Calculated properties

Compound  Symmetry  Case  Theory  Remark  Conduction-band effective mass [m_0]  expt.
TiSi$_6$C$_7$  R3m  under uniaxial strain of -1.5% in the [0001] direction  rSCAN  -  0.91  -
H$_2$Cd$_2$SiO$_5$  Imm2  -  DFT-PBEsol  -  0.39  -
ordered MgSn$_{0.5}$Ge$_{0.5}$O$_3$  R3  -  LAK  -  0.34  -
6H-ZnS  P6$_3$mc  -4.5% equibiaxial strain in (0001)  GLLB-SC  -  0.21  unstrained ZnS (phase not stated): electron mass = 0.28 m_e (300 K)
SrPbTi$_2$O$_6$  Amm2  (001) biaxial strain, ε$_∥$ = -3%, ε$_⊥$ = 0  DFT-PBE  doubtful  0.67  -
YSc$_2$InN$_4$  Cmme  -  DFT-PBEsol  -  0.25  -
pyrite FeS$_2$  Pa$\bar{3}$  -  DFT-r2SCAN  -  0.45  -
In5BP6  Cm  -  DFT-r2SCAN  -  0.10  -